crystal  space group  case  method  d$_{NN}$(Sn–P) at q = 0 [Å]  Sn displacement from the ideal lattice site, charge state 0 [Å]  d$_{NN}$(Sn–P) at q = -1 [Å]  Sn displacement from the ideal lattice site, charge state -1 [Å]
tetragonal AlInP$_{2}$  #115  point defect $\mathrm{Sn_{Al}}$  DD-RSH-CAM  2.58  0.15  2.65  0.42